Crystal & Symmetry & System & Functional & E$_{vac}$ − E$_{F}$ [eV] & expt. \\
\hline
3R-La$_{2}$Ni$_{7}$ & - & (0001) surface plane & DFT (r2SCAN) & 2.7 & - \\
Cu6Ge & R-3m & (10-17) surface & DFT (r2SCAN) & 4.8 & - \\
Cr$_{5}$Al$_{2}$C$_{3}$ & R$\bar{3}$m & (01$\bar{1}$8) surface plane & DFT (r2SCAN) & 4.2 & - \\
orthorhombic perovskite CaVO$_{3}$ & - & (100) surface plane & DFT (r2SCAN) & 4.2 & - \\
TcIr2 & Cmcm & (131) surface & DFT (r2SCAN) & 5.2 & - \\
WMoNiP$_{3}$ & C2/m & (201) surface plane, non-spin-polarized & DFT (r2SCAN) & 4.9 & - \\
GaHf$_{3}$N$_{2}$ & P6$_{3}$/mmc & (10$\bar{1}$0) surface plane & DFT (r2SCAN) & 3.3 & - \\
Sc$_{2}$RuSi$_{2}$ & C2/m & (20$\bar{1}$) surface plane & DFT-PBEsol & 3.3 & - \\
Zr5Ge3C & P63/mcm & (21-30) surface & DFT (r2SCAN) & 4.4 & - \\
Ba$_{3}$V$_{2}$O$_{7}$ & I4/mmm & (001) surface plane & DFT (r2SCAN) & 1.2 & - \\
ordered Hf$_{0.5}$Zr$_{2.5}$Si$_{2}$ & P4/m & (120) surface plane & DFT (r2SCAN) & 3.7 & - \\
TlSb & C2/m & (100) surface plane & RPBE & 3.1 & - \\
Ir3Zn5 & Cmmm & (100) surface & DFT (r2SCAN) & 4.1 & - \\
CaPtCu & Imma & (011) surface & r2SCAN+rVV10 & 3.1 & - \\
Mn$_{4}$FeGa & C2/m & (001) surface plane & DFT (r2SCAN) & 4.2 & - \\
PbSn$_{3}$ & P$\bar{4}$m2 & (111) surface plane & DFT (r2SCAN) & 4.2 & - \\
Nb6PtCu & Pm-3 & (201) surface & DFT (r2SCAN) & 4.1 & - \\
MoRhSi & Pnma & (112) surface plane & DFT (r2SCAN) & 4.7 & - \\
ScHfAlSi2 & Imm2 & (010) surface & DFT (r2SCAN) & 4.4 & - \\
YPt2Ge & Pnma & (110) surface & r2SCAN+rVV10 & 4.3 & - \\
Lu3Fe7Co2 & R-3m & (10-11) surface & DFT (r2SCAN) & 3.3 & - \\
SrRh$_{3}$Zn$_{2}$ & P6/mmm & (21$\bar{3}$1) surface plane & r2SCAN+rVV10 & 4.0 & - \\
LiPd$_{2}$Tl & I4/mmm & (213) surface plane & DFT (r2SCAN) & 3.8 & - \\
K$_{3}$As$_{2}$Te$_{4}$ & C2/c & (100) surface plane & DFT (r2SCAN) & 3.9 & - \\
Gd$_{3}$AlO & Pm$\bar{3}$m & (111) surface plane & DFT (r2SCAN) & 3.5 & - \\
ZrTi$_{2}$Ga$_{5}$ & I4/mmm & (112) surface plane & DFT (r2SCAN) & 4.2 & - \\
C49 HfSi$_{2}$ & Cmcm & (001) surface plane & DFT (r2SCAN) & 4.4 & HfSi2 (Cmcm): work function = 4.51 eV (298 K) \\
GdNiGa$_{2}$ & Cmcm & (112) surface plane & DFT (r2SCAN) & 3.9 & - \\
Zr$_{3}$Si & P4$_{2}$/n & (510) surface plane & r2SCAN+rVV10 & 3.6 & - \\
LiTi$_{4}$N$_{5}$ & C2/m & (31$\bar{2}$) surface plane & DFT (r2SCAN) & 3.1 & - \\
MgZr$_{6}$N & P$\bar{1}$ & (001) surface plane & DFT (r2SCAN) & 3.4 & - \\
orthorhombic CCePRu2 (112) surface & Cmcm, no. 63 & - & DFT (r2SCAN) & 3.7 & - \\